With DFT (PBEsol), we obtain for Ba3Sr3Mn2N6 (space group P-6) ((0001) biaxial strain, ε∥ = +4.5%, ε⊥ = 0) a magnetic moment per atom of 0.15 μB/atom.
With PBE+U, we obtain for Co2TeS2O8 (space group C2/c) a magnetic moment per atom of 0.00 μB/atom.
With PBE+D3(BJ), we obtain for TiReS3Se (space group P3m1) (biaxially strained by -2% in the (0001) plane) a magnetic moment per atom of 0.03 μB/atom.
With DFT-LDA, we obtain for Pt3Fe (space group P4/mmm) a magnetic moment per atom of 0.00 μB/atom. In experiments on Pt3Fe (disordered, Fm-3m), the saturation moment per atom is 1 μB (disordered by plastic deformation, 24.9 at.% Fe).
Calculations on La2MnAl8 (space group P4/mmm) with DFT (PBEsol) yield a magnetic moment per atom of 0.14 μB/atom.
Calculations on MnPdPtCo (space group P4mm) with DFT (PBE) yield a magnetic moment per atom of 1.42 μB/atom.
Calculations on LiCo2BiO4 (space group P4/nmm) with PBE+U yield a magnetic moment per atom of 0.00 μB/atom.
Calculations on In2CdMnCl6 (space group R3) (using the Ag2CdMnCl6 cell parameters) with DFT (PBE) yield a magnetic moment per atom of 0.50 μB/atom.